DFT results

- Zn_Hf near the a-HfO2/a-InGa3Zn2O8 interface, 2.5 Å into the amorphous HfO2 from interface 2, at a site bonded to 6 O: HSE06 (remark: one site in one model; shallow levels aren't counted; includes a wider rearrangement of the stack) energetically favored charge state with the Fermi level at the top of the valence band of amorphous InGa3Zn2O8 3 e, stable charge q with the Fermi energy at the amorphous InGa3Zn2O8 conduction-band edge -2 e